{"formula": "northupite (C2ClMgNa3O6)", "xc": "DFT-r2SCAN", "electrons per atom (filled shells, C 2p)": 1.4, "band centre from the valence band top (filled shells, C 2p) [eV]": -5.84, "electrons per atom (filled shells, O 2p)": 4.9, "band centre from the valence band top (filled shells, O 2p) [eV]": -2.99, "electrons per atom (filled shells, Cl 3p)": 5.8, "band centre from the valence band top (filled shells, Cl 3p) [eV]": -1.48}
{"formula": "La3ScSe4", "sg": "No. 65", "xc": "r2SCAN+rVV10", "electrons per atom (filled shells, La 5d)": 2.2, "electrons per atom (filled shells, La 4f)": 0.2, "band centre from the Fermi level (filled shells, La 4f) [eV]": -2.31, "electrons per atom (filled shells, Sc 3d)": 1.8, "band centre from the Fermi level (filled shells, Sc 3d) [eV]": -2.88, "electrons per atom (filled shells, Se 4p)": 4.5}
{"formula": "Li2PbMnF6", "sg": "R3", "xc": "r2SCAN+U", "electrons per atom (filled shells, Pb 6s)": 1.9, "band centre from the valence band top (filled shells, Pb 6s) [eV]": -5.14, "electrons per atom (filled shells, Pb 6p)": 0.7, "band centre from the valence band top (filled shells, Pb 6p) [eV]": -4.23, "electrons per atom (filled shells, Mn 3d)": 5.1, "band centre from the valence band top (filled shells, Mn 3d) [eV]": -1.48}
{"formula": "Bi16Te3", "sg": "No. 166", "xc": "r2SCAN+rVV10", "electrons per atom (filled shells, Te 5p)": 4.3, "band centre from the Fermi level (filled shells, Te 5p) [eV]": -3.15}
{"formula": "AgMnF4·4H2O", "sg": "No. 11", "xc": "r2SCAN+U+rVV10", "electrons per atom (filled shells, H 1s)": 0.3, "band centre from the valence band top (filled shells, H 1s) [eV]": -8.90, "electrons per atom (filled shells, F 2p)": 5.7, "band centre from the valence band top (filled shells, F 2p) [eV]": -4.76}
{"formula": "Bi5NbO15TiW", "sg": "No. 5", "xc": "DFT-r2SCAN", "electrons per atom (filled shells, Bi 6s)": 1.8, "band centre from the valence band top (filled shells, Bi 6s) [eV]": -8.03, "electrons per atom (filled shells, Bi 6p)": 1.3, "band centre from the valence band top (filled shells, Bi 6p) [eV]": -3.52, "electrons per atom (filled shells, Ti 3d)": 2.0, "band centre from the valence band top (filled shells, Ti 3d) [eV]": -3.08}
{"formula": "Cs2K2OBr2", "sg": "I4/mmm", "xc": "r2SCAN+rVV10", "electrons per atom (filled shells, Cs 5p)": 5.9, "band centre from the valence band top (filled shells, Cs 5p) [eV]": -9.17, "electrons per atom (filled shells, K 3p)": 6.0, "band centre from the valence band top (filled shells, K 3p) [eV]": -13.69, "electrons per atom (filled shells, O 2p)": 5.4, "band centre from the valence band top (filled shells, O 2p) [eV]": -0.34}
{"formula": "Ag10CaSr", "sg": "No. 47", "xc": "DFT-r2SCAN", "electrons per atom (filled shells, Ag 4d)": 9.9, "band centre from the Fermi level (filled shells, Ag 4d) [eV]": -4.91}
{"formula": "InNb2Ru2", "sg": "No. 63", "xc": "DFT-r2SCAN", "electrons per atom (filled shells, In 5p)": 2.2, "band centre from the Fermi level (filled shells, In 5p) [eV]": -3.55}
{"formula": "C13H13BrO4S", "sg": "P-1", "xc": "r2SCAN+rVV10", "electrons per atom (filled shells, C 2p)": 2.8, "band centre from the valence band top (filled shells, C 2p) [eV]": -5.23, "electrons per atom (filled shells, H 1s)": 0.7, "band centre from the valence band top (filled shells, H 1s) [eV]": -5.65, "electrons per atom (filled shells, O 2p)": 4.5, "band centre from the valence band top (filled shells, O 2p) [eV]": -4.28}
{"formula": "C4NbZr3", "sg": "No. 166", "xc": "DFT-r2SCAN", "electrons per atom (filled shells, Zr 4d)": 2.8, "electrons per atom (filled shells, Nb 4d)": 3.8, "electrons per atom (filled shells, C 2p)": 3.3, "band centre from the Fermi level (filled shells, C 2p) [eV]": -3.20}
{"formula": "Ca8ZnGa2", "sg": "C2/m", "xc": "DFT-r2SCAN", "electrons per atom (filled shells, Zn 3d)": 10, "band centre from the Fermi level (filled shells, Zn 3d) [eV]": -6.97, "electrons per atom (filled shells, Ga 4s)": 1.7, "band centre from the Fermi level (filled shells, Ga 4s) [eV]": -5.71, "electrons per atom (filled shells, Ga 4p)": 3.9, "band centre from the Fermi level (filled shells, Ga 4p) [eV]": -1.11}
{"formula": "CuS4Sn2Tl", "sg": "No. 63", "xc": "DFT-r2SCAN", "electrons per atom (filled shells, Tl 6s)": 1.9, "band centre from the Fermi level (filled shells, Tl 6s) [eV]": -4.97, "electrons per atom (filled shells, Tl 6p)": 0.9, "electrons per atom (filled shells, Cu 3d)": 9.7, "band centre from the Fermi level (filled shells, Cu 3d) [eV]": -2.28, "electrons per atom (filled shells, Sn 5s)": 1.6}
{"formula": "Ir2Mg2PdY3Zn", "sg": "No. 38", "xc": "DFT-r2SCAN", "electrons per atom (filled shells, Zn 3d)": 10, "band centre from the Fermi level (filled shells, Zn 3d) [eV]": -7.31}
{"formula": "Al3BN4", "sg": "No. 8", "xc": "DFT-r2SCAN", "electrons per atom (filled shells, Al 3p)": 0.8, "band centre from the valence band top (filled shells, Al 3p) [eV]": -3.34, "electrons per atom (filled shells, B 2p)": 1.3, "band centre from the valence band top (filled shells, B 2p) [eV]": -3.86, "electrons per atom (filled shells, N 2p)": 4.5, "band centre from the valence band top (filled shells, N 2p) [eV]": -2.78}
{"formula": "CH4BaN6O4", "sg": "P-1", "xc": "r2SCAN+rVV10", "electrons per atom (filled shells, N 2p)": 3.0, "band centre from the valence band top (filled shells, N 2p) [eV]": -3.98, "electrons per atom (filled shells, H 1s)": 0.4, "band centre from the valence band top (filled shells, H 1s) [eV]": -7.11}
{"formula": "CaCoZn", "sg": "No. 8", "xc": "DFT-r2SCAN", "electrons per atom (filled shells, Co 3d)": 8.0, "band centre from the Fermi level (filled shells, Co 3d) [eV]": -2.15, "electrons per atom (filled shells, Zn 3d)": 10, "band centre from the Fermi level (filled shells, Zn 3d) [eV]": -7.34}
{"formula": "AlCoMnPd", "sg": "No. 216", "xc": "DFT-r2SCAN", "electrons per atom (filled shells, Mn 3d)": 5.6, "band centre from the Fermi level (filled shells, Mn 3d) [eV]": -2.56, "electrons per atom (filled shells, Co 3d)": 7.9, "band centre from the Fermi level (filled shells, Co 3d) [eV]": -1.87, "electrons per atom (filled shells, Pd 4d)": 9.3, "band centre from the Fermi level (filled shells, Pd 4d) [eV]": -4.11}
{"formula": "As2BaBi", "sg": "No. 12", "xc": "r2SCAN+rVV10", "electrons per atom (filled shells, As 4s)": 1.8, "band centre from the Fermi level (filled shells, As 4s) [eV]": -10.80, "electrons per atom (filled shells, As 4p)": 3.9, "band centre from the Fermi level (filled shells, As 4p) [eV]": -2.91}
{"formula": "Ga3MgRh2", "sg": "No. 65", "xc": "DFT-r2SCAN", "electrons per atom (filled shells, Rh 4d)": 8.5, "band centre from the Fermi level (filled shells, Rh 4d) [eV]": -3.20, "electrons per atom (filled shells, Ga 4s)": 1.1, "band centre from the Fermi level (filled shells, Ga 4s) [eV]": -7.22, "electrons per atom (filled shells, Ga 4p)": 2.1, "band centre from the Fermi level (filled shells, Ga 4p) [eV]": -3.94}
{"formula": "Sc2C", "sg": "R-3m", "xc": "DFT-r2SCAN", "electrons per atom (filled shells, Sc 3d)": 1.7, "band centre from the Fermi level (filled shells, Sc 3d) [eV]": -1.89, "electrons per atom (filled shells, C 2p)": 3.5, "band centre from the Fermi level (filled shells, C 2p) [eV]": -2.37}
{"formula": "Cl4La8P3Si", "sg": "No. 166", "xc": "r2SCAN+rVV10", "electrons per atom (filled shells, P 3p)": 3.6, "band centre from the Fermi level (filled shells, P 3p) [eV]": -2.94, "electrons per atom (filled shells, Cl 3p)": 5.3, "band centre from the Fermi level (filled shells, Cl 3p) [eV]": -6.91}
{"formula": "C11H7N5", "sg": "No. 9", "xc": "r2SCAN+rVV10", "electrons per atom (filled shells, C 2p)": 2.7, "band centre from the valence band top (filled shells, C 2p) [eV]": -4.86, "electrons per atom (filled shells, H 1s)": 0.7, "band centre from the valence band top (filled shells, H 1s) [eV]": -5.11, "electrons per atom (filled shells, N 2p)": 3.3, "band centre from the valence band top (filled shells, N 2p) [eV]": -4.05}
{"formula": "SrCaGa", "sg": "Pnma", "xc": "DFT-r2SCAN", "electrons per atom (filled shells, Ga 4s)": 1.7, "band centre from the Fermi level (filled shells, Ga 4s) [eV]": -5.76, "electrons per atom (filled shells, Ga 4p)": 3.0, "band centre from the Fermi level (filled shells, Ga 4p) [eV]": -1.25}
{"formula": "AsAu3Cs4", "sg": "No. 25", "xc": "DFT-r2SCAN", "electrons per atom (filled shells, As 4p)": 4.4, "band centre from the Fermi level (filled shells, As 4p) [eV]": -1.63}
{"formula": "PbUV2O9", "sg": "P21/c", "xc": "DFT-r2SCAN", "electrons per atom (filled shells, U 5f)": 2.6, "band centre from the valence band top (filled shells, U 5f) [eV]": -1.82, "electrons per atom (filled shells, V 3d)": 2.9, "band centre from the valence band top (filled shells, V 3d) [eV]": -3.21, "electrons per atom (filled shells, O 2p)": 4.7, "band centre from the valence band top (filled shells, O 2p) [eV]": -2.28}
{"formula": "BrISe2Zr", "sg": "No. 2", "xc": "r2SCAN+rVV10", "electrons per atom (filled shells, Zr 4d)": 2.7, "electrons per atom (filled shells, Se 4p)": 4.2, "band centre from the valence band top (filled shells, Se 4p) [eV]": -2.83, "electrons per atom (filled shells, I 5p)": 5.3, "band centre from the valence band top (filled shells, I 5p) [eV]": -2.02, "electrons per atom (filled shells, Br 4p)": 5.3}
{"formula": "HoN2PaSe", "sg": "No. 107", "xc": "DFT-r2SCAN", "electrons per atom (filled shells, Ho 5d)": 1.6, "band centre from the valence band top (filled shells, Ho 5d) [eV]": -2.63, "electrons per atom (filled shells, Pa 6d)": 2.2, "band centre from the valence band top (filled shells, Pa 6d) [eV]": -3.49, "electrons per atom (filled shells, Pa 5f)": 1.6, "band centre from the valence band top (filled shells, Pa 5f) [eV]": -1.64}
{"formula": "CuPdTe3", "sg": "No. 11", "xc": "r2SCAN+rVV10", "electrons per atom (filled shells, Te 5p)": 4.2, "band centre from the Fermi level (filled shells, Te 5p) [eV]": -3.36}
{"formula": "Co3Rh3W2", "sg": "No. 6", "xc": "DFT-r2SCAN", "electrons per atom (filled shells, W 5d)": 4.9, "band centre from the Fermi level (filled shells, W 5d) [eV]": -3.44, "electrons per atom (filled shells, Co 3d)": 7.7, "band centre from the Fermi level (filled shells, Co 3d) [eV]": -2.42, "electrons per atom (filled shells, Rh 4d)": 8.2, "band centre from the Fermi level (filled shells, Rh 4d) [eV]": -3.51}
{"formula": "Rb2SbSn", "sg": "No. 57", "xc": "r2SCAN+rVV10", "electrons per atom (filled shells, Sb 5s)": 1.7, "band centre from the Fermi level (filled shells, Sb 5s) [eV]": -9.25, "electrons per atom (filled shells, Sb 5p)": 4.1, "band centre from the Fermi level (filled shells, Sb 5p) [eV]": -2.33}
{"formula": "AlNiZr", "sg": "No. 62", "xc": "DFT-r2SCAN", "electrons per atom (filled shells, Zr 4d)": 3.1, "band centre from the Fermi level (filled shells, Zr 4d) [eV]": -2.14, "electrons per atom (filled shells, Ni 3d)": 8.8, "band centre from the Fermi level (filled shells, Ni 3d) [eV]": -2.38, "electrons per atom (filled shells, Al 3p)": 2.5, "band centre from the Fermi level (filled shells, Al 3p) [eV]": -2.85}